{"formula": "α-quartz SiO₂(0001), 9.7 geminal silanols/nm², after OH → F exchange of 9.7 per nm²", "case": "one impact of a neutral 25 eV Ar atom, normal incidence, b(F) = 1.19 Å and b(Si) = 1.39 Å, with F 1.3 Å above the top and Si at it, Ts = 0 K, taken at maximum projectile force", "xc": "r²SCAN molecular dynamics", "remark": "one trajectory, not a mean", "force acting on the projectile [eV/Å]": 17.4, "d(projectile–nearest F) [Å]": 1.74, "instantaneous penetration depth of the projectile from the topmost host atom (negative above it) [Å]": -2.26, "instantaneous projectile kinetic energy [eV]": 17.92}
{"formula": "hydroxylated monoclinic HfO2(001), with 7.6 bridging OH per nm², after adding 7.6 HF per nm²", "case": "one impact of a neutral 25 eV Ar atom, incident along the normal, aimed at a point 0.1 Å from the highest Hf atom, on a line that passes 0.70 Å from F at the top and 1.99 Å from H at the top, slab at 0 K, at the moment of the greatest force on the projectile", "xc": "r²SCAN molecular dynamics", "remark": "one trajectory, not a mean", "force acting on the projectile [eV/Å]": 24.1, "d(projectile–nearest F) [Å]": 1.61, "instantaneous penetration depth of the projectile from the topmost host atom (negative above it) [Å]": -1.19}
{"formula": "bare Cu(111) surface", "case": "one impact of a neutral 25 eV O atom, 0° incidence along the surface normal, b = 0.71 Å and b = 1.90 Å for two top-layer Cu atoms, Ts = 0 K, when the projectile feels the largest force", "xc": "r²SCAN molecular dynamics", "remark": "one trajectory, not a mean", "force acting on the projectile [eV/Å]": 80.1, "d(projectile–nearest Cu) [Å]": 1.15, "instantaneous penetration depth of the projectile from the topmost host atom (negative above it) [Å]": -0.77}
{"formula": "bare W(110) surface", "case": "one impact of a neutral 50 eV Ar atom, 0° incidence along the surface normal, b = 1.57 Å and b = 1.69 Å for two top-layer W atoms, Ts = 0 K, when the projectile feels the largest force", "xc": "r²SCAN molecular dynamics", "remark": "one trajectory, not a mean", "force acting on the projectile [eV/Å]": 81.1, "d(projectile–nearest W) [Å]": 1.47, "instantaneous penetration depth of the projectile from the topmost host atom (negative above it) [Å]": 0.79, "instantaneous projectile kinetic energy [eV]": 1.51}
{"formula": "Si(100)-(2×1):F with one F per dimer Si atom", "case": "one impact of a neutral 5 eV F atom, straight down the normal, aimed 1.31 Å off the Si atom sitting 2.5 Å below the top and 0.63 Å off the Si atom sitting 3.9 Å below the top, slab at 0 K, at the point of strongest force on the projectile", "xc": "r²SCAN molecular dynamics", "remark": "one trajectory, not a mean", "force acting on the projectile [eV/Å]": 9.6, "d(projectile–nearest Si) [Å]": 1.50, "instantaneous penetration depth of the projectile from the topmost host atom (negative above it) [Å]": 1.73, "instantaneous projectile kinetic energy [eV]": 4.69}
{"formula": "bare Mo(110)", "case": "one impact of a neutral 25 eV H atom, incident along the normal, on a line that passes 0.87 Å from Mo at the top and 0.84 Å from Mo 2.1 Å below the top, slab at 0 K, at the moment of the greatest force on the projectile", "xc": "r²SCAN molecular dynamics", "remark": "one trajectory, not a mean; leaves out the loss to the electrons, which may be larger", "force acting on the projectile [eV/Å]": 112.1, "d(projectile–nearest Mo) [Å]": 0.81, "instantaneous projectile kinetic energy [eV]": 2.34}
{"formula": "reconstructed amorphous Al₂O₃ with F", "case": "one impact of a neutral 25 eV Ar atom, normal-incidence trajectory aimed 0.1 Å off the highest atom (F), 0.07 Å from F at height 1.3 Å above the top and 0.98 Å from top-level Al, slab at 0 K, at the moment the force on the projectile is greatest", "xc": "r²SCAN molecular dynamics", "remark": "one trajectory, not a mean; a learned potential made the glass", "force acting on the projectile [eV/Å]": 30.4, "d(projectile–nearest F) [Å]": 1.54, "instantaneous penetration depth of the projectile from the topmost host atom (negative above it) [Å]": -2.58, "instantaneous projectile kinetic energy [eV]": 9.58}
{"formula": "initially bare TiN(100), after adding 8.4 Cl per nm²", "case": "one impact of a neutral 25 eV Ar atom, normal-incidence trajectory aimed 0.1 Å off the highest atom (Cl), 0.10 Å from Cl at height 2.2 Å above the top and 0.10 Å from top-level Ti, slab at 0 K, at the moment the force on the projectile is greatest", "xc": "r²SCAN molecular dynamics", "remark": "one trajectory, not a mean", "force acting on the projectile [eV/Å]": 31.6, "d(projectile–nearest Cl) [Å]": 1.59, "instantaneous penetration depth of the projectile from the topmost host atom (negative above it) [Å]": -3.46, "instantaneous projectile kinetic energy [eV]": 4.44}